According to r2SCAN+rVV10, the band of the Si-H stretch of SiH2 bonded to Cl and Ge (2 modes per cell) at the reacting site after the step SiH2Cl2(g) → SiH2Cl* + Cl* (at neighbouring atoms of two dimers in one row (bare Ge and bare Ge)) on otherwise hydrogen-saturated 2×1 silicon (001) surface (2.4 nm² surface cell) (remark: not checked against measurements; this method's intensities are noisy on Si and Ge, and weak ones by twofold or more; the product may have lower forms) has an infrared intensity (per cell, field normal to the surface) of 28 km/mol.
According to GGA-PBEsol, the band of the twist of SiH2 bonded to I and O (mixed with the rock of SiH2 bonded to I and O; one mode per cell) at the reacting site after the step O-H* + SiH2I2 → O-SiH2I* + HI on α-cristobalite SiO2(101) surface with 4.9 single silanol groups per nm² (1.6 nm² surface cell) (remark: not checked against measurements; the product may have lower forms; rough, from few k-points) has an infrared intensity (per cell, summed over both in-plane directions) of 9.7 km/mol.